Calculated properties

formula & system & method & remark & result \\
\hline
the gas-phase dissociative ionization e⁻ + Zr(OiPr)2 → Zr(OiPr)⁺ + OiPr + 2 e⁻ & - & r2SCAN-D4//ωB97X-D3(BJ) & not checked against measurements; a ground state's spin is unsure & thermochemical threshold energy at 0 K 10.56 eV \\
p-OSG (SiCOH) with 2 CH3 per 3 Si (cell composition Si$_{27}$C$_{18}$O$_{45}$H$_{54}$) & one HF molecule, at one supercell's bottleneck, with a closest F–H contact of 2.40 Å and its centre 2.25 Å from the nearest atom of the empty host & r2SCAN+rVV10 & not checked against measurements; the glass is a bond-switching model; the top is approximate, as no saddle converged & barrier to permeation (highest point of the easiest path through the glass, relative to the free gas) -0.28 eV; barrier to diffusion (highest point of the easiest path through the glass, relative to the lowest site) 0.23 eV; zero-point correction to the barrier to permeation 0.03 eV \\